First-principles data

TiMoSe3Te (P3m1) was studied in r2SCAN+rVV10, where its theoretical band gap equals 0.00 eV.
Within DFT-PBEsol, NaInTe2 (P-4m2) (remark: doubtful) is found to have a static permittivity of 9.4.
Ag2InBS4 (I-4) (+3% biaxial strain in the (001) plane, other dimensions held) was studied in DFT-PBEsol (remark: without LO-TO splitting), where its top optical phonon equals 565 cm-1.
Within PET-MAD-S 1.6 (machine-learned potential), TiTaMnNi (F-43m) (+1% biaxial strain in the (001) plane) is found to have an energy relative to the unstrained cell of 0.215 meV/atom and a mean in-plane stress, positive in tension of 0.371 GPa.